DFT-HSE06 run on KTl2AlF6 [Fm-3m] finished: computed lowest direct bandgap = 5.83 eV, computed band-gap energy (incl. SOC) = 5.60 eV